DFT results

We ran optB86b-vdW on a two-dimensional crystal of MgI2 (space group P3m1) (2 ML) and found that its conduction band minimum below the vacuum level is 2.93 eV.